Calculated properties

the gas-phase reaction GaMe2(NiPr2) → GaHMe2 + iPrN=CMe2 was studied in transition-state theory on r2SCAN-D4//PBE0-D3(BJ) (remark: not checked against measurements), where its log10 of the high-pressure-limit rate constant in s⁻¹ at 200 °C equals -0.2 and its log10 of the high-pressure-limit rate constant in s⁻¹ at 300 °C equals 2.2.
Within transition-state theory on CCSD(T)//PBE0-D3(BJ), the gas-phase reaction SnH3Ph → SnH2 + C6H6 (remark: not checked against measurements) is found to have a log10 of the high-pressure-limit rate constant in s⁻¹ at 200 °C of -10.1, a log10 of the high-pressure-limit rate constant in s⁻¹ at 300 °C of -6.0 and a log10 of the high-pressure-limit rate constant in s⁻¹ at 400 °C of -3.1.